monoclinic CrSb(SeO3)4 (P21/c) by r²SCAN+U -> electron DOS effective mass 1.2 m₀, N_C (300 K) 3.3e+19 cm^-3, separation between the lowest conduction band and the next one of the same spin 0.44 eV, density of states effective mass of holes 18 m₀, VB effective density of states at room temperature 1.8e+21 cm^-3, VB1–VB2 splitting in the spin channel of the VBM 0.15 eV
tetragonal NdB4 (P4/mbm) by r2SCAN -> C11 435 GPa, C12 65.6 GPa, C13 46.4 GPa, C33 435 GPa, C44 139 GPa, C66 151 GPa
monoclinic Cs5ReO6 (C2/m) by r2SCAN -> electron DOS effective mass 1.8 m₀, N_C (300 K) 6.1e+19 cm^-3, energy of the next conduction band above the lowest one 0.19 eV, effective mass of a hole (m*_h) 6.1 m₀, density of states effective mass of holes 9.3 m₀, VB effective density of states at room temperature 7.1e+20 cm^-3
cubic Sc6Ru7Ga16 (Fm-3m) by r2SCAN -> electronic density of states at the Fermi level N(E_F) 0.47 per eV per atom
ScMo (P4/nmm) by r2SCAN -> CIELAB lightness L* 78, a* (CIELAB colour) 0.00, b* (CIELAB color) 3, C* (CIELAB color) 3
monoclinic CuNiMnTe3 (P21/m) by r²SCAN+rVV10 -> average volume of copper atoms by Bader partitioning 13.3 Å³, average volume of nickel atoms by Bader partitioning 13.6 Å³, average volume of manganese atoms by Bader partitioning 12.2 Å³, average volume of tellurium atoms by Bader partitioning 33.0 Å³
monoclinic Na2SnTeO6 (P21/c) by r2SCAN -> number of 5s electrons per tin atom in filled states 0.6, band center ε_5s − E_VBM of occupied Sn states -6.80 eV, number of 5p electrons per tin atom in filled states 0.9, band center ε_5p − E_VBM of occupied Sn states -4.32 eV, number of 5s electrons per tellurium atom in filled states 0.7, band center ε_5s − E_VBM of occupied Te states -9.47 eV
tetragonal BaRh2SnGe (I4mm) by r2SCAN -> principal EFG component V_zz at the Sn site 1.81 ×10²¹ V/m², EFG asymmetry (Sn) 0.00, principal EFG component V_zz at the Ge site 7.58 ×10²¹ V/m², EFG asymmetry (Ge) 0.00, Ge quadrupolar coupling constant C_Q (absolute value) 35.9 MHz, maximum germanium nuclear quadrupole resonance (NQR) frequency 5.99 MHz
monoclinic PbAtBr2 (C2/m) by r²SCAN shifted to the HSE06 gap + spin-orbit coupling -> RI (long-wavelength limit) 2.37, high-frequency dielectric constant 5.61, refractive index at 589 nm 2.60, birefringence Δn at long wavelengths 0.641, birefringence value (Δn) at λ = 589 nm 0.875, photon energy at which the direct absorption coefficient reaches 1 μm⁻¹ 1.74 eV
orthorhombic Yb2Au3In5 (Cmc21) by r2SCAN -> Drude plasma frequency 3.33 eV, r.m.s. Fermi speed 3.98 ×10⁵ m/s, product of resistivity and mean free path 19.2 ×10⁻¹⁶ Ω m², min. plasma freq. 2.19 eV, maximum plasma energy ħω_p 4.35 eV, resistivity–mean free path product along the best axis 12.1 ×10⁻¹⁶ Ω m²
monoclinic Tl2ThAs2O6 (C2/m) by r²SCAN+rVV10 -> ΔE_hull 68 meV/atom, cohesion energy 5.06 eV atom⁻¹, crystallographic density D_x 6.86 g/cc, formation energy with SOC -1.912 eV atom⁻¹
orthorhombic LaOs2B2 (Fddd) by r2SCAN -> ΔH_f -0.52 eV atom⁻¹
La2Pt4AgSi3 (P-4m2) by r2SCAN -> calculated E_g (with SOC) 0.00 eV
trigonal Bi2Sn5S8 (P-3m1) by r²SCAN+rVV10 -> average volume of bismuth atoms by Bader partitioning 22.8 Å³, average volume of tin atoms by Bader partitioning 21.9 Å³, average volume of sulfur atoms by Bader partitioning 27.2 Å³
RbScPo2 (R-3m) by r²SCAN shifted to the HSE06 gap + spin-orbit coupling -> RI (long-wavelength limit) 2.97, high-frequency dielectric constant 8.82, refractive index at 589 nm 3.22, birefringence Δn at long wavelengths 0.429, birefringence value (Δn) at λ = 589 nm 0.235, photon energy at which the direct absorption coefficient reaches 1 μm⁻¹ 1.12 eV
orthorhombic KGaSb4 (Pnma) by HSE06 -> calculated electronic band gap 0.76 eV
tetragonal Zr4RhCu (P4/mmm) by r2SCAN -> imaginary part of the interband dielectric function at 0.5 eV 84, imaginary part of the interband dielectric function at 0.75 eV 60, imaginary part of the interband dielectric function at 1 eV 43, imaginary part of the interband dielectric function at 1.25 eV 36, imaginary part of the interband dielectric function at 1.5 eV 25, imaginary part of the interband dielectric function at 2 eV 28
rhombohedral MgSeO3·6H2O (R3) by HSE06 -> calculated smallest direct gap 6.74 eV, calculated E_g (with SOC) 6.64 eV
K2Ag2Te3 (Cmcm) by r²SCAN+rVV10 -> shortest Ag–Te bond length 2.80 Å, shortest K–Ag bond length 3.37 Å, shortest K–Te bond length 3.50 Å
CsBaAsSe4 (P21/m) by r²SCAN+rVV10 -> Ba quadrupolar coupling constant C_Q (absolute value) 39.8 MHz, maximum barium nuclear quadrupole resonance (NQR) frequency 20.0 MHz, principal EFG component V_zz at the As site 2.84 ×10²¹ V/m², EFG asymmetry (As) 0.29, As quadrupolar coupling constant C_Q (absolute value) 21.4 MHz, maximum arsenic nuclear quadrupole resonance (NQR) frequency 10.8 MHz
rhombohedral Li4Sc3NpTe8 (R-3m) by r²SCAN+rVV10 -> electron DOS effective mass 0.80 m₀, N_C (300 K) 1.8e+19 cm^-3, separation between the lowest conduction band and the next one of the same spin 0.00 eV, E_CBM(opposite spin) − E_CBM 0.11 eV, effective mass of a hole (m*_h) 0.42 m₀, density of states effective mass of holes 1.3 m₀
trigonal Sr6Rh2Au (P-31m) by r2SCAN -> principal EFG component V_zz at the Sr site 4.50 ×10²¹ V/m², EFG asymmetry (Sr) 0.76, Sr quadrupolar coupling constant C_Q (absolute value) 33.2 MHz, maximum strontium nuclear quadrupole resonance (NQR) frequency 5.26 MHz, principal EFG component V_zz at the Rh site -0.39 ×10²¹ V/m², EFG asymmetry (Rh) 0.00
ScGaAl (P63/mmc) by r2SCAN -> bandwidth of hyperbolic dispersion 0.00 eV, absorptive part ε_2 of the interband dielectric function averaged from 800 to 2500 nm 27
tetragonal Y5Zn4Ga (P4/mmm) by r2SCAN -> ρλ product along the least favorable axis 23.5 ×10⁻¹⁶ Ω m²